Calculated properties

Task: estimate the PET-OMat-S (machine-learned potential) result for VZr4B3N2 (R-3m).
Answer: Voigt–Reuss–Hill shear modulus 115.3 GPa, Hill-averaged Young's modulus 291.0 GPa, elastic stiffness coefficient c11 340.9 GPa, elastic stiffness coefficient c12 140.6 GPa, elastic stiffness coefficient c13 135.2 GPa and elastic stiffness coefficient c33 328.2 GPa